Within r2SCAN, the recoil ejection of F from the surface of surface obtained by adding 1.6 HF units per nm² to clean Ge(100) with p(2×2) dimer buckling (F knocked outward at 0° to the surface normal, no atom higher, 1 F-Ge bond to the substrate, 1.28 nm² supercell at 0 K) is found to have a length of its F-Ge bond to the surface (before the kick) of 1.78 Å and a Bader charge of the kicked F (before the kick) of -0.68 e.